[r2SCAN+rVV10] La6Sn2BiSe3 (C2/m): Fermi-level DOS projected onto Se 4p orbitals (per eV per Se atom) = 0.041
[r2SCAN] LiBiSeS (R3m): effective mass of electrons = 0.27 m₀